Calculated properties

Task: estimate the GGA-PBE result for cubic perovskite KMgF3 (+3% [110] uniaxial strain).
Answer: calculated Eg 7.23 eV